First-principles data

* rutile HfO2: PBEsol (remark: without LO-TO splitting) highest optical phonon frequency at Γ 799 cm^-1; vs lab value: HfO2 (monoclinic, P21/c): highest zone-centre phonon 774 cm⁻¹ (highest Raman-active mode, Raman spectroscopy)
* monoclinic O6Te2Ti (P21/c): PBE (remark: doubtful: it includes the strain energy of another functional's geometry) E_f -1.7 eV atom⁻¹
* Ga4AlP5 (R3m): vdW-DF-C09 calculated direct band gap 1.690 eV
* cubic LaCu intermetallic (Pm-3m): vdW-DF-C09 E_f 0.0 eV atom⁻¹